| Compound | Case | Method | Net spin on all the B atoms [electrons] | Net spin on all the N atoms [electrons] |
|---|---|---|---|---|
| h-BN | B-on-N antisite paired with a B-on-N antisite, measured cell parameters, net charge -1, electron spin 1/2, defect symmetry close to Cs | r²SCAN on HSE06 geometries | 0.87 | 0.13 |